Calculated properties

heavily Si-doped GaN (P6₃mc) at a doping level of 6.1×10²⁰ cm⁻³ (1.39% of Ga replaced), neutral dopants arranged periodically, fixed undoped r2SCAN cell, without spin-orbit interaction
functional: LAK on r2SCAN geometries
remark: not checked against measurements
Fermi level position above the CBM: 0.924 eV